Computed values

Compound & Space group & Case & Theory & Remark & Ionization potential [eV] \\
\hline
WMoS3Se & Pm & sheet, 1 layer & LDA & doubtful & 6.13 \\
CaOSZn(11$\bar{2}$0) slab & P6$_{3}$mc, No. 186 & thickness t = 5.6 Å & LDA & - & 5.31 \\